{"compound": "L12 Fe3Ga", "system": "uniaxial [001] strain of +3%", "method": "GGA-PBEsol", "remark": "doubtful", "density of states within about 0.2 eV of the Fermi level [states/eV per atom]": 0.451, "spin polarisation near the Fermi level [%]": -32.82}
{"compound": "zirconium nitride (ZrN)", "space_group": "P6_3/mmc", "method": "rev-vdW-DF2", "density of states within about 0.2 eV of the Fermi level [states/eV per atom]": 0.275}
{"compound": "CrMoN2", "space_group": "Pmm2", "method": "r²SCAN+rVV10", "density of states within about 0.2 eV of the Fermi level [states/eV per atom]": 0.611}
{"compound": "HfPdSe4", "space_group": "P2/m", "system": "+2% isotropic strain within the (100) plane", "method": "rev-vdW-DF2", "remark": "doubtful", "density of states within about 0.2 eV of the Fermi level [states/eV per atom]": 0.260}
{"compound": "ZrVC2", "space_group": "R-3m", "method": "r²SCAN+SOC", "density of states within about 0.2 eV of the Fermi level [states/eV per atom]": 0.435, "mean Fermi velocity [10⁵ m/s]": 4.122}
{"compound": "YReFe2Si2", "space_group": "Cmmm", "method": "DFT-LDA", "density of states within about 0.2 eV of the Fermi level [states/eV per atom]": 1.087, "spin polarisation near the Fermi level [%]": -19.53, "largest spin moment on one atom [μB]": 1.221}
{"compound": "Sn4PbGe3", "space_group": "Pm", "system": "[010]–[001] shear strain: +0.75%", "method": "GGA-PBE", "density of states within about 0.2 eV of the Fermi level [states/eV per atom]": 0.105}
{"compound": "Au2PdSn", "space_group": "C2/m", "system": "at 0.5 GPa", "method": "GGA-PBE", "density of states within about 0.2 eV of the Fermi level [states/eV per atom]": 0.392, "mean Fermi velocity [10⁵ m/s]": 8.657}
{"compound": "Ni3Cu3Sn2", "space_group": "Pm", "system": "uniaxial [001] strain of +0.75%", "method": "GGA-PBEsol", "density of states within about 0.2 eV of the Fermi level [states/eV per atom]": 0.509, "energy relative to the unstrained cell [meV/atom]": 0.324, "uniaxial stress, positive in tension [GPa]": 1.067}
{"compound": "GeSi6C", "space_group": "Pm", "system": "uniaxial [010] strain of +1.6%", "method": "GGA-PBEsol", "density of states within about 0.2 eV of the Fermi level [states/eV per atom]": 0.090, "energy relative to the unstrained cell [meV/atom]": 1.898, "uniaxial stress, positive in tension [GPa]": 2.369}
{"compound": "GaAlTe3", "space_group": "Imma", "method": "optB88-vdW", "density of states within about 0.2 eV of the Fermi level [states/eV per atom]": 0.293}
{"compound": "B1 scandium nitride", "system": "+1.5% [001] uniaxial strain, lateral dimensions fixed", "method": "PW91", "density of states within about 0.2 eV of the Fermi level [states/eV per atom]": 0.021}
{"compound": "RuCuAl4", "space_group": "P4/mmm", "system": "+2.25% shear strain between [100] and [001]", "method": "GGA-PBE", "density of states within about 0.2 eV of the Fermi level [states/eV per atom]": 0.344}
{"compound": "VNbS4", "space_group": "Cmmm", "system": "ε_biax = +3% in the (001) plane, all other strains zero", "method": "GGA-PBE", "density of states within about 0.2 eV of the Fermi level [states/eV per atom]": 0.647, "spin polarisation near the Fermi level [%]": 43.05, "largest spin moment on one atom [μB]": 1.204, "energy relative to the unstrained cell [meV/atom]": 20.39, "mean in-plane stress, positive in tension [GPa]": 5.412}
{"compound": "Sr2Pd4As2SbP", "space_group": "P4mm", "method": "GGA-PBEsol", "density of states within about 0.2 eV of the Fermi level [states/eV per atom]": 0.425}
{"compound": "Nb3MoN4", "space_group": "Pmm2", "system": "uniaxial [010] strain of +1.5%", "method": "GGA-PBEsol", "density of states within about 0.2 eV of the Fermi level [states/eV per atom]": 0.286, "energy relative to the unstrained cell [meV/atom]": 5.060, "uniaxial stress, positive in tension [GPa]": 10.41}
{"compound": "CaCu5-type YNi5", "method": "GGA-PBE", "density of states within about 0.2 eV of the Fermi level [states/eV per atom]": 0.980, "spin polarisation near the Fermi level [%]": -24.49, "largest spin moment on one atom [μB]": 0.371}
{"compound": "CsV2P2", "space_group": "I4/mmm", "method": "DFT-LDA", "density of states within about 0.2 eV of the Fermi level [states/eV per atom]": 0.878}
{"compound": "titanium monosulfide (TiS)", "space_group": "P6_3/mmc", "system": "uniaxial [0001] strain of -1%", "method": "GGA-PBE", "density of states within about 0.2 eV of the Fermi level [states/eV per atom]": 0.652, "mean Fermi velocity [10⁵ m/s]": 2.736, "energy relative to the unstrained cell [meV/atom]": 1.182, "uniaxial stress, positive in tension [GPa]": -2.287}
{"compound": "CrNi3Tl2Se4", "space_group": "P-4m2", "system": "uniaxial [001] strain of +1%", "method": "GGA-PBE", "density of states within about 0.2 eV of the Fermi level [states/eV per atom]": 0.939, "spin polarisation near the Fermi level [%]": 41.62, "largest spin moment on one atom [μB]": 2.785}
{"compound": "VO2Br", "space_group": "P4/mmm", "method": "GGA-PBEsol", "density of states within about 0.2 eV of the Fermi level [states/eV per atom]": 0.247, "mean Fermi velocity [10⁵ m/s]": 2.910}
{"compound": "Ru2CuNi", "space_group": "P2/m", "system": "at 5 GPa", "method": "GGA-PBE", "density of states within about 0.2 eV of the Fermi level [states/eV per atom]": 1.231, "mean Fermi velocity [10⁵ m/s]": 3.428}
{"compound": "CaTiCd4Sb4", "space_group": "P2/m", "method": "GGA-PBEsol", "density of states within about 0.2 eV of the Fermi level [states/eV per atom]": 0.429, "spin polarisation near the Fermi level [%]": 73.55, "largest spin moment on one atom [μB]": 1.266}
{"compound": "GaSb2BN4", "space_group": "Pmm2", "method": "r²SCAN+rVV10", "density of states within about 0.2 eV of the Fermi level [states/eV per atom]": 0.261}
{"compound": "FePtNi2", "space_group": "Pmmm", "method": "GGA-PBEsol", "density of states within about 0.2 eV of the Fermi level [states/eV per atom]": 1.082, "mean Fermi velocity [10⁵ m/s]": 2.644, "spin polarisation near the Fermi level [%]": -54.93, "largest spin moment on one atom [μB]": 2.821}
{"compound": "SrCaNb2O6", "space_group": "P4/mmm", "method": "rSCAN", "density of states within about 0.2 eV of the Fermi level [states/eV per atom]": 0.239}
{"compound": "MoVTe4", "space_group": "P-6m2", "method": "rev-vdW-DF2", "density of states within about 0.2 eV of the Fermi level [states/eV per atom]": 0.301, "spin polarisation near the Fermi level [%]": -24.98, "largest spin moment on one atom [μB]": 0.858}
{"compound": "B1 lanthanum monosulfide", "method": "GGA-PBEsol", "density of states within about 0.2 eV of the Fermi level [states/eV per atom]": 0.585, "mean Fermi velocity [10⁵ m/s]": 6.803}
{"compound": "GeSi4C5", "space_group": "Cm", "system": "+1.5% isotropic strain within the (100) plane", "method": "GGA-PBE", "density of states within about 0.2 eV of the Fermi level [states/eV per atom]": 0.092}
{"compound": "InBSb2", "space_group": "P-4m2", "method": "GGA-PBE", "remark": "doubtful", "density of states within about 0.2 eV of the Fermi level [states/eV per atom]": 0.112}
{"compound": "Mn3FePd3Ni", "space_group": "Imm2", "system": "uniaxial [100] strain of +3%", "method": "GGA-PBEsol", "remark": "not the ground state", "density of states within about 0.2 eV of the Fermi level [states/eV per atom]": 0.841, "spin polarisation near the Fermi level [%]": -63.26, "largest spin moment on one atom [μB]": 3.684, "energy relative to the unstrained cell [meV/atom]": 3.469, "uniaxial stress, positive in tension [GPa]": 2.943}
{"compound": "SrHg2SnO5", "space_group": "P3m1", "method": "r²SCAN+D3(BJ)", "remark": "doubtful", "density of states within about 0.2 eV of the Fermi level [states/eV per atom]": 0.046}